TiSn2S2Se4 [P-3m1], Sc substituting for Ti, 1 in 4 by rVV10 (remark: doubtful) → substitutional energy -1.0 eV
orthorhombic CuGeO$_3$, Pb$_\text{Ge}$ center, 1 in 8 by HSE06+D3(BJ) (remark: not the ground state; doubtful: it includes the strain energy of another functional's geometry) → substitutional energy 4.0 eV
stannite Ag2CdGeSe4 [I-42m], Zn substituting for Ag, 1 in 8 by SCAN+rVV10 (remark: doubtful: it includes the strain energy of another functional's geometry) → substitutional energy -0.5 eV
monoclinic ordered InP$_{0.4}$Sb$_{0.6}$ [Cm], Sn$_\text{In}$ center (site 3 of 5), 1 in 15 by r²SCAN+rVV10 (remark: doubtful) → substitutional energy 0.9 eV
orthorhombic Cu$_4$Ca$_2$GeAs$_3$ [C222], P$_\text{As}$ center (4-fold site), 1 in 9 by r2SCAN meta-GGA → substitutional energy 0.0 eV
monoclinic In$_2$Zn$_3$Ba$_2$ [C2/m], Al$_\text{Zn}$ center (4-fold site), 1 in 12 by r2SCAN meta-GGA → substitutional energy -0.1 eV
trigonal SnGeSi$_4$ [P3m1], Mg$_\text{Sn}$ center (next to 1 Ge and 3 Si), 1 in 6 by r2SCAN meta-GGA → substitutional energy 1.1 eV
tetragonal AlBa$_2$ [I4/mmm], Pb$_\text{Al}$ center, 1 in 9 by PET-MAD-S 1.6 (machine-learned potential) → substitutional energy -1.3 eV
Ti4NiCu [P4/mmm], Zn substituting for Ni, 1 in 4 by DFT (PBEsol) → substitutional energy 0.6 eV
tetragonal In$_5$AuLa [P4/mmm], Al$_\text{In}$ center (12-fold site), 1 in 20 by r2SCAN meta-GGA → substitutional energy 0.4 eV
orthorhombic Cd$_4$Mg$_2$SeTe$_5$ [Pmm2], Au$_\text{Mg}$ center (site 2 of 2), 1 in 4 by HSE06 hybrid DFT (remark: doubtful: it includes the strain energy of another functional's geometry) → substitutional energy 2.9 eV
Al [I4/mmm], Pb substituting for Al, 1 in 36 by DFT-LDA (remark: doubtful: it includes the strain energy of another functional's geometry) → substitutional energy 1.3 eV